First-principles data

According to rev-vdW-DF2, the reaction Ir(hfac)* → Ir* + hfac* on Ir(111) (hfac: hexafluoroacetylacetonate) (remark: the barrier may be too low, as DFT didn't follow the whole path; DFT didn't follow the whole path) has a r(Ir···O) of the scissile bond in the transition structure of 2.25 Å, a modulus of the imaginary harmonic frequency of the transition structure on a rigid slab of 44 cm⁻¹, a net Bader charge of the adsorbate at the transition state of -0.56 e and an E_ZPE(TS) − E_ZPE(IS) of -0.05 eV.